Calculated properties

compound & space group & system & functional & remark & result \\
\hline
monoclinic ScAl$_7$N$_8$ & Cm & Zn atom occupying a Sc lattice site (ZnSc), an ordered alloy & HSE06 & this charge state isn't settled & d$_{NN}$(Zn–N) at q = +1 1.90 Å; Zn dopant offset from the lattice site at q = +1 0.09 Å \\
zinc blende boron nitride & - & interstitial Zn atom (Zn$_{i}$) & HSE06 & - & d$_{NN}$(Zn–N) at q = +2 1.74 Å \\